Simulation summary

ZnPbF₆ [R3̄, rhombohedral] by vdW-DF2 (remark: doubtful: it includes the strain energy of another functional's geometry) => enthalpy of formation -2.20 eV/atom
HfAuN [I4/mmm, tetragonal] by mBEEF (remark: doubtful: it includes the strain energy of another functional's geometry) => enthalpy of formation -1.26 eV/atom